DFT results

| compound | case | theory | remark | result |
|---|---|---|---|---|
| an isolated pair of neutral La and Bi atoms | lowest electronic state found, spin-unrestricted | scalar-relativistic MP2 | unlike r2SCAN's | twice the total spin projection (2S_z) at 0.7 Å 4; twice the total spin projection (2S_z) at 1 Å 0.00 |
| isolated neutral F–Rb atom pair | energies in the center-of-mass system, collision at zero impact parameter, lowest state found | scalar-relativistic ωB97M-V | not checked against measurements | distance of closest approach at 1 eV 1.551 angstrom; distance of closest approach at 3 eV 1.484 angstrom; distance of closest approach at 10 eV 1.324 angstrom; distance of closest approach at 30 eV 1.104 angstrom; distance of closest approach at 100 eV 0.864 angstrom; distance of closest approach at 300 eV 0.659 angstrom |
| the reaction Mo((CH3)3CN)2(N(CH3)2)2(g) + 2 SiHCl3(g) + 3 H2(g) → MoSi2(s) + 2 CH3C(CH2)CH3(g) + 2 CH3NCH2(g) + 6 HCl(g) + 2 NH3(g) | - | RPBE//rev-vdW-DF2 | this method missed its lab check, putting depositions too far uphill | electronic energy of reaction 3.89 eV; reaction free energy at 200 °C with each gas at 1 bar -0.69 eV; reaction free energy at 300 °C with each gas at 1 bar -1.61 eV; reaction free energy at 400 °C with each gas at 1 bar -2.52 eV |
| amorphous In-Zn-O with In:Zn = 1:5 | In atom (with a share of the trapped electrons; neighbours O at 2.20, 2.20, 2.25 and 2.46 Å; nearest metal Zn at 2.85 Å; 3.07 Å from the defect) at interstitial H (charge -1; as a hydroxyl; nearest metals Zn at 2.3 Å, Zn at 2.4 Å, Zn at 2.4 Å, Zn at 2.5 Å and In at 2.8 Å) | HSE06 ΔSCF on r2SCAN geometries | not checked against measurements; a learned potential made the glass; it may ionize in a larger cell; metals trap two of the electrons, and in HSE06 such forms are almost never as stable as charge +1; without the cell's charged background, about 0.2 eV higher per unit of positive charge | ΔEB(In 3d) with respect to the pristine-film In average -0.54 eV |